Computed values

Task: estimate the r2SCAN-D4/SMD//B3LYP-D4 with no outer waters result for the conversion of [WO2(OH)2(H2O)2] to [WO(O2)(OH)2(H2O)2] in water with uptake of H2O2 and release of H2O (ligand, in any protonation state: peroxide) (remark: not checked against measurements, and ωB97M-V/SMD's mean absolute error on binding constants is 8.1 log units).
Answer: decimal logarithm of the equilibrium constant K at 25 °C 4.2

Q: What does DLPNO-CCSD(T)/CBS//B3LYP-D4 plus ωB97M-V/SMD solvation with no outer waters give for the ligand-exchange equilibrium [WO2F(OH)2(H2O)]⁻ + HF ⇌ [WO2F2(OH)(H2O)]⁻ + H2O in water (remark: not checked against measurements, and ωB97M-V/SMD's mean absolute error on binding constants is 8.1 log units)?
A: The decimal logarithm of the equilibrium constant K at 25 °C is 7.7.

Q: What does r2SCAN-D4/SMD//B3LYP-D4 with no outer waters give for the aqueous equilibrium [TaO(OH)4(H2O)]⁻ + C6H6O2 ⇌ [TaO(C6H4O2)(OH)2(H2O)]⁻ + 2 H2O (ligand, in any protonation state: catecholate) (remark: not checked against measurements, and ωB97M-V/SMD's mean absolute error on binding constants is 8.1 log units)?
A: The decimal logarithm of the equilibrium constant K at 25 °C is 9.6.

Task: estimate the ωB97M-V/SMD//B3LYP-D4 with no outer waters and a literature proton hydration energy result for the aqueous speciation reaction [WOCl(OH)2(H2O)2] + Cl⁻ + H⁺ = [WOCl2(OH)(H2O)2] + H2O (remark: not checked against measurements, and ωB97M-V/SMD's mean absolute error on binding constants is 8.1 log units).
Answer: decimal logarithm of the equilibrium constant K at 25 °C 4.8 and standard Gibbs free energy change for the reaction at 25 °C -27.4 kJ/mol